First-principles data

Crystal & Space group & Theory & Remark & net magnetization [μB per atom] \\
\hline
CdZnS$_2$ & I$\bar{4}$2d & r²SCAN+rVV10 & - & 0.0 \\
RaWS$_4$ & I4$_1$/acd & r2SCAN meta-GGA & - & 0.0 \\
AgInSi2O6 & C2/c & r2SCAN meta-GGA & - & 0.0 \\
Cu$_3$Nb$_4$O$_{12}$ & Im$\bar{3}$ & r2SCAN meta-GGA & the magnetic order is undecided & 0.1 \\
Co$_{18}$Ni$_{14}$IrCu$_8$Au$_2$ & R$\bar{3}$m & r2SCAN meta-GGA & the magnetic order is undecided & 1.0 \\
In$_5$O$_5$(OH)Cl$_4$ & Cmc2$_1$ & optB86b-vdW & - & 0.0 \\
Rh$_2$GaAs & Pmc2$_1$ & r²SCAN+rVV10 & - & 0.0 \\
TlAgMgCdSe$_4$ & P3m1 & r2SCAN meta-GGA & - & 0.0 \\
KGe2(AsO4)3 & R-3 & DFT (PBEsol) & - & 0.0 \\
Ni$_{22}$Ge$_7$S$_4$ & Cm & r²SCAN+rVV10 & the magnetic order is undecided & 0.0 \\
Hf$_9$N$_8$Te$_8$ & R$\bar{3}$m & r2SCAN meta-GGA & - & 0.0 \\
Cu2ZnSiTe2S2 & C2 & r²SCANh & - & 0.0 \\